La4O2N2Se (R3m), temperature: 300 by r2SCAN → κL along the highest-κ direction at room temperature (r2SCAN, BTE) 4.78 W/(m K), minimum over directions of the lattice thermal conductivity κl at room temperature from r2SCAN Boltzmann transport 3.58 W/(m K), highest-to-lowest directional ratio of lattice thermal conductivity κl at room temperature obtained by solving the BTE with r2SCAN force constants 1.34, isotope-pure κph at room temperature, averaged over directions (BTE, r2SCAN) 4.40 W/(m K), average frequency-normalised phonon linewidth at room temperature (Boltzmann transport, r2SCAN) 2.9 %, off-diagonal fraction κOD/κL at room temperature (BTE, r2SCAN) 7 %
Ni2InSbO6 (R3) by r²SCAN+U → formation energy from the elements -1.58 eV/atom
1T-tantalum(IV) sulfide by vdW-DF3-opt2 → magnetic moment 0.00 μB per atom
RbBi2F7 (Pmmn) by r2SCAN → ρ 5.86 g/cm^3, energy relative to the most stable decomposition products 27 meV atom⁻¹, E_coh 3.84 eV/atom
rock-salt NaBr (Fm-3m) by r2SCAN → r2SCAN electronic dielectric constant 2.72 [expt.: electronic permittivity = 2.62 (square of refractive index, labelled sodium D line)]
rock-salt tin(II) sulfide by optB86b-vdW → magnetic moment 0.00 μB per atom
alpha-zirconium nitride iodide (Pmmn) by r²SCAN+rVV10, averaged at 300 K → ⟨mh*⟩ 0.45 m0
K3Cu3P2 (Cmcm) by r²SCAN+rVV10 → ρ 3.34 g/cm^3, energy relative to the most stable decomposition products 30 meV atom⁻¹, E_coh 3.15 eV/atom
calcium pyroniobate (Ca2Nb2O7) (Pna21) by r2SCAN → calculated smallest direct gap 2.09 eV
ordered Ta0.5Nb0.5O2Br (Pm) by HSE06+D3 → magnetic moment 0.00 μB per atom
SrAs2O6 (P-31m) by r²SCAN, of the electrons alone, at long wavelengths → optical index n 1.808, birefringence 0.156
Pb3LaO4Cl (I4mm) by DD-r²SCANH with spin-orbit coupling → minimum direct energy gap less the fundamental gap with the dielectric-dependent hybrid DD-r²SCANH 0.06 eV
cotunnite-type PbBr2 (Pnma) by r2SCAN → electron DOS mass 2.42 m0, smallest principal value of the conduction-band effective mass tensor 0.55 m0, m*e along the heaviest axis 1.25 m0, splitting between the lowest and next conduction bands at the conduction band minimum 0.04 eV, DOS effective mass md* for holes 7.86 m0, mh* along the lightest direction 1.32 m0
LiNbWO6 (R3) by r2SCAN → r2SCAN electronic dielectric constant 5.13
ZrCl2F (Cmcm) by r²SCAN, from the optical spectrum → Drude plasma frequency 2.57 eV
ordered GaI0.5Br0.5 (P-1) by r²SCAN+D4 → cell volume per atom 32.8 Å³/atom